When N on O's site in wurtzite ZnO in P63mc (charge -1, C3v symmetry) is calculated with HSE06 at r2SCAN's lattice, the mean distance from N to 4 Zn neighbours (for the defect's N) is 1.909 Å.